* Pt<sub>2</sub>ZrIn (P6<sub>3</sub>/mmc), temperature: 1600: PET-MAD thermal expansion anisotropy (α<sub>max</sub> − α<sub>min</sub> along the cell axes) from 300 K to 1600 K in MD with a universal potential 1.1 ppm/K
* HfCu<sub>2</sub>Si<sub>2</sub> (I4/mmm), temperature: 1600: PET-MAD thermal expansion anisotropy (α<sub>max</sub> − α<sub>min</sub> along the cell axes) from 300 K to 1600 K in MD with a universal potential 4.0 ppm/K
* Lu<sub>2</sub>Sc<sub>4</sub>WN<sub>8</sub> (Cm), temperature: 1600: PET-MAD thermal expansion anisotropy (α<sub>max</sub> − α<sub>min</sub> along the cell axes) from 300 K to 1600 K in MD with a universal potential 0.6 ppm/K
* PtCuBe<sub>2</sub> (Fm-3m), temperature: 1600: PET-MAD thermal expansion anisotropy (α<sub>max</sub> − α<sub>min</sub> along the cell axes) from 300 K to 1600 K in MD with a universal potential 0.0 ppm/K